HSE06 predicts that Al<sub>2</sub>GeSe in I-42d (-2.4% isotropic strain within the (001) plane) has a mean electron effective mass of 0.33 m_e. r2SCAN+D3(BJ) predicts that C<sub>2</sub>HgN<sub>2</sub>Se<sub>2</sub> in C2/m (pressurized to 1 GPa) has a mean electron effective mass of 0.76 m_e. SOGGA predicts that Ba<sub>2</sub>SrTa<sub>2</sub>O<sub>8</sub> (barium strontium tantalum oxide) in R-3m (in the Ba<sub>2</sub>SrV<sub>2</sub>O<sub>8</sub> lattice) has a mean electron effective mass of 0.42 m_e. AK13 predicts that Zn<sub>2</sub>Cd<sub>5</sub>S<sub>6</sub>Se in R3m has a mean electron effective mass of 0.27 m_e. mTASK predicts that B2S2O9 in C2 (+1.5% biaxial strain in the (001) plane) has a mean electron effective mass of 0.96 m_e. rVV10 predicts that C<sub>2</sub>H<sub>8</sub>ClN in C2/m (remark: doubtful) has a mean electron effective mass of 1.06 m_e. HSE06 predicts that NaScTe<sub>2</sub> (sodium scandium telluride) in R-3m has a mean electron effective mass of 0.55 m_e. LDA gives In<sub>6</sub>S<sub>2</sub>OSe<sub>6</sub> in Imm2 a mean electron effective mass of 0.15 m_e.